First-principles data

When thermally activated ALD of Mo on molybdenum (110) with a MoO2(2,4-pentanedionate)2 half-cycle followed by the O2 half-cycle (doses: 10 Pa for 2 s then 100 Pa for 10 s, with 5 s purges, acac: acetylacetonate) is calculated with a mean-field microkinetic model on RPBE//rev-vdW-DF2 (worse than guessing on published processes) (remark: this model missed its lab check; the model has no sink for the precursor's carbon, so any that stays limits growth; saturation is unsure, as dense layers rebuild the surface; no growth of Mo, with solid C favoured; that may be false, as this functional puts deposition too far uphill), the net GPC (Mo, 100 °C) is 0.00 atoms/nm² and the net GPC (Mo, 200 °C) is 0.00 atoms/nm².

When CH3C adsorbed on Ru(10-11) (0.93 nm² cell) is calculated with RPBE//rev-vdW-DF2, the mean formation energy per adsorbate at 8.6 per nm², against CH4(g) and H2(g) is 1.76 eV, the mean formation energy per adsorbate at 9.7 per nm², against CH4(g) and H2(g) is 2.01 eV and the mean formation energy per adsorbate at 10.8 per nm², against CH4(g) and H2(g) is 2.23 eV.

When a substrate-free HfO2 film 6 cation layers thick, cut parallel to the (010) plane of the monoclinic P21/c crystal (with 3 H2O taken up on each face per 26 Å² cell) is calculated with r²SCAN on r²SCAN+rVV10 geometries (remark: not checked against measurements), the formation energy relative to monoclinic P21/c bulk and gas-phase H2O at 0 K is -163.5 meV per cation.

When the etch step (*O)3Si(OH) + HF(g) + HF(g) → (*O)3SiF + HF(g) + H2O(g) (HF replacing OH, with a second HF as the proton's relay) on amorphous SiO2 with a surface concentration of 1.4 free –OH sites/nm² (at the Si that starts bonded to O at 1.62, O at 1.63, O at 1.65 and O at 1.66 Å, whose 1.62 Å bond breaks, 1.45 nm² cell) is calculated with transition-state theory on rev-vdW-DF2//r²SCAN+rVV10 (remark: r2SCAN+rVV10 missed its lab check on barriers; a higher saddle may lie on the way; one patch of a glass that a learned potential made; one site of one small amorphous model; the surface is metastable, as it has a lower form), the log base 10 of the per-second reaction rate constant of the adsorbed species at 25 °C is -4.8, the log base 10 of the per-second reaction rate constant of the adsorbed species at 250 °C is 3.2 and the log base 10 of the per-second reaction rate constant of the adsorbed species at 600 °C is 7.6.

We ran PBE0-D3(BJ) on r²SCAN+rVV10 geometries on the reaction Si-CH3 + HCl → Si-Cl + CH4 of one molecule with one Si-CH3 bond in porous organosilicate glass (SiCOH) with a CH3:Si ratio of 2:3 (Si27C18O45H54 model) (mean over 3 typical bonds) (remark: barely checked against measurements; the glass is a bond-switching model; probably about 0.2 eV too low, to judge by coupled cluster on molecules) and found that its energy of the transition state with respect to the separated reactants (free molecule and glass) is 1.73 eV and its activation energy relative to the molecule's lowest-energy state next to the bond is 2.09 eV.

When the gas-phase reaction Ti(CH3)Cl3 → TiCl3 + CH3 is calculated with r²SCAN+rVV10//PBE0-D3(BJ), the ΔH_rxn at 298 K is 227.7 kJ mol⁻¹.

When the gas-phase reaction ZrCl4 + HF → ZrFCl3 + HCl is calculated with ωB97M-V//PBE0-D3(BJ) (remark: not checked against measurements), the heat of reaction at 298 K (ΔH, negative if exothermic) is -26.0 kJ mol⁻¹, the free energy change ΔG for the reaction at 298 K, 1 bar is -30 kJ mol⁻¹, the free energy change ΔG for the reaction at 500 K, 1 bar is -34 kJ mol⁻¹ and the free energy change ΔG for the reaction at 700 K, 1 bar is -38 kJ mol⁻¹.

We ran HSE06 (relaxed in HSE06) on interstitial O in amorphous In-Ga-Zn oxide (In:Ga:Zn = 5:1:6) (at a site where it rests at charge 0 as a peroxide ion, with O bonded to In at 2.17 Å, Zn at 2.21 Å, In at 2.55 Å, and O bonded to In at 2.13 Å, In at 2.38 Å, In at 2.41 Å) (remark: a learned potential made the glass; not checked against measurements, and a related check on crystals missed; the RPA puts such levels lower in energy; one site in one model) and found that its E_CBM - E(0/2-) is 0.53 eV.

When wurtzite Al0.67Sc0.33N with Ga on 8.33% of the cation sites ((0001) film at -1% biaxial strain, one quasi-random Al28Sc16Ga4N48 cell) is calculated with r²SCAN+rVV10, the cell volume per cation is 23.01 Å^3, the unit-cell c/a ratio is 1.572, the mean u parameter is 0.3884 and the in-plane film stress, averaged over the two in-plane directions (tensile > 0) is -3.1 GPa.

We ran HSE06-D3(BJ)//r²SCAN+rVV10 on the reaction Ca* + 2 F* + 2 Sn(acac)2(g) → Ca vacancy + Ca(acac)2(g) + 2 SnF(acac)(g) at a top Ca atom (originally bonded to 7 F) on (111) surface of CaF2 (1.52 nm² cell) (remark: r2SCAN+rVV10 missed its lab check on which materials etch) and found that its energy of the overall reaction per atom removed is 4.73 eV.

When the gas-phase dissociation Ge(O)Me⁺ → GeMe⁺ + O is calculated with ωB97M-V//ωB97X-D3(BJ) (remark: not checked against measurements), the 0 K dissociation energy is 3.38 eV.

We ran r²SCAN on an O atom (bonded to 3 In and 1 Ga at 1.85 to 2.30 Å) in amorphous In-Ga-O with In:Ga = 3:1 (defect-free, quenched sample 4) (remark: such values missed their lab check; a learned potential made the glass) and found that its ¹⁷O quadrupolar coupling constant C_Q is 2.36 MHz and its quadrupole asymmetry parameter η is 0.78.